Computed values

| Formula | Space group | Method | Remark | E_f [eV atom⁻¹] |
|---|---|---|---|---|
| ordered WS1.5Se0.5 | P3m1 | rev-vdW-DF2 | - | -0.89 |
| Ta3CN2 | P-3m1 | LAK | doubtful: it includes the strain energy of another functional's geometry | -0.67 |
| NiPdRuSi6 | P3m1 | DFT-PBE | - | -0.29 |
| CoMnB8 | P2/m | DFT-PBE | - | -0.17 |
| ScAl4GaN6 | P3m1 | r2SCAN+rVV10 | - | -1.55 |
| Bi2Na | Fd-3m | DFT-r2SCAN | - | -0.14 |
| AlZr6SiC4 | P-6m2 | DFT-PBE | - | -0.84 |
| ordered Sc0.75In0.25N | C2/m | rSCAN | doubtful: it includes the strain energy of another functional's geometry | -1.62 |